Calculated properties

Compound & System & Theory & Remark & Result \\
\hline
bare Ru(0001) surface & reaction Hf(NO3)4 → HfN4O12* (with its ring open) at a full inhibitor layer of (dimethylamino)trimethylsilane (bound by SiMe3(NMe2) → SiC5H14N* + ½ H2; 1.9 per nm²), less one molecule per cell,, supercell area 1.57 nm², p_gas = 10 Pa & transition-state theory on rev-vdW-DF2//r2SCAN+rVV10 & not checked against measurements; an upper limit; other bonds change too; with estimated vibrations & log10 of the net rate per site in s⁻¹, ignoring competing reactions (150 °C) 4.1; log10 of the net rate per site in s⁻¹, ignoring competing reactions (250 °C) 4.0; log10 of the net rate per site in s⁻¹, ignoring competing reactions (350 °C) 4.0 \\
Pd in place of one Si atom 4.9 Å below the Ni/Si-terminated NiSi(111) surface & axes b < a < c & rev-vdW-DF2 & - & height of Pd above the clean surface's top atoms -4.73 Å; displacement of Pd from the lattice site 0.24 Å; distance from Pd to the nearest Si 2.48 Å; distance from Pd to the nearest Ni 2.52 Å; Bader charge of Pd -0.38 e; largest displacement of a host atom 0.45 Å \\
reaction Zn(dmap)* → Zn* + dmap* on Cu(111) & dmap: 1-dimethylamino-2-propoxide & harmonic transition-state theory on rev-vdW-DF2 & this method missed its lab check on barriers & log10 of the forward rate constant in s⁻¹ (200 °C) 5.2; log10 of the forward rate constant in s⁻¹ (300 °C) 6.5; log10 of the forward rate constant in s⁻¹ (400 °C) 7.4; log10 of the backward rate constant in s⁻¹ (300 °C, per site at unit coverages) 9.5 \\
untwisted double-layer WS2 with staggered AbA BcB stacking order & in-plane lattice strained -4% along both axes, site letters run upward, cations lowercase and anions uppercase & rev-vdW-DF2 & not checked against measurements & electrostatic potential step (vacuum above minus below) -46.4 mV; interlayer shear mode of rigid layers 16.8 cm-1; interlayer breathing mode of rigid layers 29.1 cm-1; splitting of the top two valence bands at K 53 meV; mean electrostatic potential at the upper layer's atoms minus the lower's -44.3 mV \\
polar orthorhombic (Pca21) ZrO2 with Y on 6.25% of the cation sites, Sc on 6.25% of the cation sites and compensating vacancies on 3.12% of the O sites & stress-free, one quasi-random Zr28Y2Sc2O62 cell & hybrid DFT (HSE06) & not checked against measurements; a more distorted form of the stress-free polar phase is lower & mean optical permittivity 4.54 \\
beta-trisilicon tetranitride & O_i & DD-RSH-CAM & a lower state may be missing; the carriers may be the host's own; a charge may not be stable; this method missed its lab check & transition level above valence band (+2/+1) 0.51 eV; transition level below conduction band (+2/+1) 6.38 eV; transition level above valence band (+1/0) 0.98 eV; transition level below conduction band (+1/0) 5.90 eV \\
Hf(MeCp)2Me(OMe) adsorbed on amorphous SiO2 with 4.1 F per nm² & adsorbed as the whole molecule, 0.69 per square nanometre & r2SCAN+rVV10 & partly dissociated, with a bond stretched by over 18%; one small patch, and a learned potential made the glass; the surface is metastable, as it has a lower form & shortest bond from adsorbate Hf to surface F 2.20 Å; shortest bond from adsorbate O to surface Si 1.71 Å; largest change in Hf-O bond length on adsorption 0.410 Å; largest change in Hf-C bond length on adsorption -0.051 Å; largest change in C-O bond length on adsorption 0.047 Å \\
Ru dissolved interstitially in a-Si:H with 10% H & net charge +1, Fermi energy at midgap, cell average over ground-state sites & r2SCAN+rVV10 on r2SCAN geometries & not checked against measurements; a learned potential made the glass; an electronic state is unsure; charge or spin leaves the guest in some cells; the glass settled further in some cells & solution energy (against bulk Ru) -0.22 eV; solution energy (against a free Ru atom) -6.89 eV \\